First-principles data

1. Ti5Sb (Cmmm): DFT-r2SCAN modulus of rigidity (G) 51 GPa, elastic modulus 132 GPa
2. Mn3Ir5 (Cmmm): DFT-r2SCAN modulus of rigidity (G) 156 GPa, elastic modulus 388 GPa
3. Fe3Al4 (I4/mmm): DFT-r2SCAN modulus of rigidity (G) 93 GPa, elastic modulus 228 GPa
4. BaMn2Ge2 (I4/mmm): DFT-r2SCAN modulus of rigidity (G) 46 GPa, elastic modulus 109 GPa
5. Sc3AlO6 (R-3): DFT-PBEsol modulus of rigidity (G) 90 GPa, elastic modulus 234 GPa
6. Si2BP (I-42d): r2SCAN+rVV10 modulus of rigidity (G) 106 GPa, elastic modulus 248 GPa
7. cesium hexachlorocerate(IV) (Fm-3m): DFT-r2SCAN modulus of rigidity (G) 5 GPa, elastic modulus 14 GPa
8. Bi2NiO6 (P42/mnm): r2SCAN+U modulus of rigidity (G) 67 GPa, elastic modulus 175 GPa